crystal & case & method & remark & initial-state O 1s core-level binding energy shift relative to the O average in the defect-free film [eV] & O 1s binding energy shift without final-state effects, relative to the same atom in the absence of the defect [eV] \\
\hline
a-InGaZnO4 (cooling rate 270 K/ps) & O atom (bonded to 2 In and 2 Zn; 3.78 Å from the defect) at an O vacancy (charge 0; the missing O was bonded to 1 In, 1 Ga and 2 Zn; nearest metals Ga at 1.5 Å, In at 1.9 Å, Zn at 2.2 Å, Zn at 2.5 Å and In at 3.5 Å) & r²SCAN & not checked against measurements; a learned potential made the glass; with the core hole its sign may differ & 0.11 & -0.03 \\